Calculated properties

GGA-PBE gives WMoN2 (P-3m1) (+1% uniaxial strain along [0001]) a unit-cell edge length a of 2.850 Å, a c-axis lattice parameter of 5.809 Å, a crystal density of 12.51 g cm⁻³, an average nearest-neighbor distance of 2.192 Å, a shortest Mo–X distance (X in the first shell) of 2.200 Å and a first-shell Mo bond distance (max.) of 2.200 Å.

LDA gives Zr2NbN3 (P-3m1) (biaxial ε_∥ = +1%, (0001) plane) a density of states within about 0.2 eV of the Fermi energy of 0.372 states/eV per atom.